We ran PET-OMat-S (machine-learned potential) on ditantalum pentoxide (space group Pmm2, orthorhombic) (-2.4% uniaxial deformation along [010]) and found that its elastic strain energy is 4.989 meV atom⁻¹ and its tension-positive uniaxial stress is -5.317 GPa.
We ran PBE on ErFe4B4 (space group P42/nmc, tetragonal) and found that its E_f is -0.46 eV per atom.
When wurtzite CdTe (space group P63mc) is calculated with PBE, the lowest Γ-point phonon frequency excluding acoustic modes (imaginary reported as negative) is 28.40 cm^-1.
When ZrO2 (space group P42/nmc) (-1% uniaxial strain along [001]) is calculated with CHGNet 0.3.0 (machine-learned potential), the elastic strain energy is 0.710 meV atom⁻¹ and the tension-positive uniaxial stress is -1.841 GPa.
When Mg2CdHg2Se5 (space group I-4m2, tetragonal) is calculated with MACE-MPA-0 (machine-learned potential), the E_f is -0.71 eV per atom.
When Ti3Mn3InBi (space group Amm2, orthorhombic) is calculated with PET-OMat-S (machine-learned potential) (remark: without LO-TO splitting), the ω_max(Γ) is 266 cm^-1.
When Ti3ZrSi4 (space group Pmmm, orthorhombic) is calculated with TPSS, the DOS within ~0.2 eV of E_F is 0.555 states/eV per atom.
When CuAuZn2Ge2 (space group R3m, rhombohedral) is calculated with PBEsol, the DOS within ~0.2 eV of E_F is 0.307 states/eV per atom.
When Li8HfO6 (space group R-3, rhombohedral) ((0001) biaxial strain, ε_∥ = +3%, ε_⊥ = 0) is calculated with GLLB-SC, the calculated E_g^dir is 8.769 eV.
When Mg2SeTe (space group Pmn21, orthorhombic) is calculated with PBEsol, the crystal density is 3.589 g/cm³, the average nearest-neighbour interatomic distance is 2.625 Å, the lattice constant a is 4.377 Å, the unit cell dimension b is 7.637 Å, the unit cell dimension c is 7.063 Å and the average Mg-site bond length (4 nearest neighbors) is 2.682 Å.
We ran LDA on a freestanding sheet of platinum(IV) selenide and found that its average in-plane Young's modulus Y_2D is 69.15 N/m.
We ran PBE+D3(BJ) on vanadium(V) oxide arsenate (space group Pmn21, orthorhombic) (-1.5% isotropic strain within the (001) plane) and found that its elastic strain energy is 1.412 meV atom⁻¹ and its mean in-plane stress σ_∥ (positive = tensile) is -0.918 GPa.